Computed values

Q: What does r²SCAN on HSE06 geometries give for a Cu-on-Zn substitution in ZnO (charge +1, spin 1, about C1 symmetry, nucleus: Zn with 4 O at 1.95 to 2.04 Å, 3.21 Å from the atom with the most spin)?
A: The ⁶⁷Zn quadrupolar coupling constant CQ is 11.2 MHz and the spin density integrated over the atom's Voronoi cell is 0.009 electrons.